At the CHGNet 0.3.0 (machine-learned potential) level, γ-As$_2$Rh$_2$Sr (uniaxial strain ε = +1.2% along [001]) shows an energy relative to the unstrained cell of 0.283 meV/atom and a uniaxial stress, positive in tension of 0.363 GPa.
According to SCAN+rVV10, ordered Mg$_{0.4}$Cd$_{0.4}$Hg$_{0.2}$Se$_{0.2}$Te$_{0.8}$ in Cm (under biaxial strain of -1% in the (010) plane) has an energy relative to the unstrained cell of 1.706 meV/atom and a mean in-plane stress, positive in tension of -0.752 GPa.
At the PET-OMat-S (machine-learned potential) level, AgCuF6 in P312 (+3.6% shear strain between [11-20] and [1-100]) shows an energy relative to the unstrained cell of 1.189 meV/atom and a shear stress of 0.828 GPa.
At the r2SCAN level, BeCdSSe in Pmn2$_1$ (+2.4% equibiaxial strain in (001), other strain components zero) shows an energy relative to the unstrained cell of 11.81 meV/atom and a mean in-plane stress, positive in tension of 3.581 GPa.
According to vdW-DF-cx, monoclinic NiP2 in C2/c (+1.5% biaxial strain in the (010) plane) has an energy relative to the unstrained cell of 5.381 meV/atom and a mean in-plane stress, positive in tension of 3.827 GPa.
According to r2SCAN, MgMoN2 in P63/mmc (-1% uniaxial strain along [0001]) has an energy relative to the unstrained cell of 1.617 meV/atom and a uniaxial stress, positive in tension of -5.403 GPa.
According to PBEsol, ordered Cs$_{0.5}$Rb$_{0.5}$LiZnO$_2$ in C222 (+2% [001] uniaxial strain, lateral dimensions fixed) has an energy relative to the unstrained cell of 2.169 meV/atom and a uniaxial stress, positive in tension of 2.384 GPa.
At the PET-OMat-S (machine-learned potential) level, ZrSi2CGe2 in Imm2 (-3% biaxial strain in the (100) plane) shows an energy relative to the unstrained cell of 16.41 meV/atom and a mean in-plane stress, positive in tension of -4.192 GPa.
According to PET-OMAD-S (machine-learned potential), ordered SnS$_{0.25}$Se$_{0.75}$ in R$\bar{3}$m (uniaxial strain ε = -1.2% along [1$\bar{1}$00]) has an energy relative to the unstrained cell of 0.360 meV/atom and a uniaxial stress, positive in tension of -0.391 GPa.
At the PET-OMat-S+D3(BJ) (machine-learned potential) level, B$_2$Ba$_3$O$_{12}$Ti$_3$ in P$\bar{6}$2m (under biaxial strain of -0.8% in the (0001) plane) shows an energy relative to the unstrained cell of 1.424 meV/atom and a mean in-plane stress, positive in tension of -2.211 GPa.
According to OFR2, palladinite (palladium(II) oxide) (uniaxial strain ε = +3% along [001]) has an energy relative to the unstrained cell of 6.049 meV/atom and a uniaxial stress, positive in tension of 5.352 GPa.
At the r2SCAN level, M-type LuTaO4 in C2/c (-2.4% biaxial strain in the (001) plane, other dimensions held) shows an energy relative to the unstrained cell of 17.56 meV/atom and a mean in-plane stress, positive in tension of -10.56 GPa.